First-principles data

Within HSE06, rhombohedral O<sub>6</sub>Ta<sub>3</sub>Zr (R-3) is found to have a computed band gap E<sub>g</sub> of 2.0 eV.